Simulation summary

Calculations on Mg1 S2 Zr1 (P4/mmm) with r2SCAN meta-GGA yield a least plasma energy over polarisations of 1.86 eV, a share of sunlight that a flat surface absorbs of 39 %, a plasmonic quality −ε1/ε2 at 633 nm of 1.05, a reflectance at 633 nm of 61 %, a transmittance of daylight through a film 10 nm thick of 66 % and a contrast of the reflectance between polarisations at 633 nm of 6 points.

With DFT (PBEsol), we obtain for Hg1 Na2 Sr2 (P4/mmm) (wavelength: 633, thickness: 10) a least plasma energy over polarisations of 3.45 eV, a ratio of the second-greatest to the greatest of the three principal plasma energies of 0.84, a width of the clear window above the lowest plasmon of 0.00 eV, a reflectance at 633 nm of 74 %, a plasmonic quality −ε1/ε2 at 633 nm of 1.73 and a lightness L* of 88.

With DFT (PBEsol), we obtain for Au2 Sn1 Zn2 (I4/mmm) (wavelength: 633, thickness: 10) a least plasma energy over polarisations of 5.05 eV, a ratio of the second-greatest to the greatest of the three principal plasma energies of 1, a reflectance at 633 nm of 73 %, a plasmonic quality −ε1/ε2 at 633 nm of 0.86, a lightness L* of 88 and a redness a* of 0.00.

With r2SCAN meta-GGA, we obtain for Mo1 Nb1 Te1 (P4/nmm) (wavelength: 633, thickness: 10) a least plasma energy over polarisations of 1.10 eV, a reflectance at 633 nm of 56 %, a plasmonic quality −ε1/ε2 at 633 nm of 0.00, a lightness L* of 78, a redness a* of 4 and a yellowness b* of 0.00.